tetragonal Zr2Co2Pt (P4/mbm, no. 127) / DFT-r2SCAN (remark: metallic, and in good metals electrons carry most of the heat) / bulk over shear modulus 2.61 / longitudinal sound speed 4.85 km/s / transverse sound speed 2.44 km/s / mean sound speed 2.74 km/s / Debye temperature 324 K / minimum lattice thermal conductivity 0.86 W/(m K)
Sr4MgIn3 (R-3m) / DFT-r2SCAN (remark: metallic, and in good metals electrons carry most of the heat) / bulk over shear modulus 1.52 / longitudinal sound speed 3.48 km/s / transverse sound speed 2.06 km/s / mean sound speed 2.28 km/s / Debye temperature 210 K / minimum lattice thermal conductivity 0.40 W/(m K)
monoclinic Y3Rh7P4 (C2/m, no. 12) / DFT-r2SCAN (remark: metallic, and in good metals electrons carry most of the heat) / bulk over shear modulus 2.20 / longitudinal sound speed 5.79 km/s / transverse sound speed 3.08 km/s / mean sound speed 3.44 km/s / Debye temperature 409 K / minimum lattice thermal conductivity 1.1 W/(m K)
orthorhombic Sr3InBi3 (Pnma, no. 62) / r²SCAN+rVV10 / bulk over shear modulus 1.66 / longitudinal sound speed 2.99 km/s / transverse sound speed 1.73 km/s / mean sound speed 1.92 km/s / Debye temperature 173 K / minimum lattice thermal conductivity 0.33 W/(m K)
GdTa3O9 (C2/m) / DFT-r2SCAN / bulk over shear modulus 1.91 / longitudinal sound speed 6.05 km/s / transverse sound speed 3.36 km/s / mean sound speed 3.75 km/s / Debye temperature 491 K / minimum lattice thermal conductivity 1.4 W/(m K)
tetragonal La3RhTe2 (I4/mmm, no. 139) / r²SCAN+rVV10 (remark: metallic, and in good metals electrons carry most of the heat) / bulk over shear modulus 2.04 / longitudinal sound speed 3.69 km/s / transverse sound speed 2.01 km/s / mean sound speed 2.24 km/s / Debye temperature 211 K / minimum lattice thermal conductivity 0.43 W/(m K)
Hf6Co7Al16 (Fm-3m) / DFT-r2SCAN (remark: metallic, and in good metals electrons carry most of the heat) / bulk over shear modulus 1.46 / longitudinal sound speed 6.06 km/s / transverse sound speed 3.63 km/s / mean sound speed 4.01 km/s / Debye temperature 489 K / minimum lattice thermal conductivity 1.2 W/(m K)
Sc4Mg5Pd2 (P2/m) / DFT-r2SCAN (remark: metallic, and in good metals electrons carry most of the heat) / bulk over shear modulus 2.38 / longitudinal sound speed 4.85 km/s / transverse sound speed 2.52 km/s / mean sound speed 2.82 km/s / Debye temperature 299 K / minimum lattice thermal conductivity 0.70 W/(m K)